First-principles data

[r2SCAN+rVV10] bare (0001) face of ruthenium, tetrakis(dimethylamido)hafnium adsorbed on a full inhibitor layer of butylamine (bound by BuNH2 → C4H10N* + ½ H2; 2.5 per nm²), 1.57 nm² supercell (remark: not checked against measurements): energy of molecular adsorption, with negative values meaning bound = -1.00 eV
[rev-vdW-DF2//r2SCAN+rVV10] bare (110) face of molybdenum, HfCl4 adsorbed on a full inhibitor layer of ethanol (bound by EtOH → C2H5O* + ½ H2; 5.9 per nm²), less one molecule per cell,, 1.54 nm² supercell (remark: not checked against measurements; it binds more strongly between the inhibitors; its electronic state is in doubt; the reference layer relaxed to a lower form): energy of molecular adsorption, with negative values meaning bound = -0.32 eV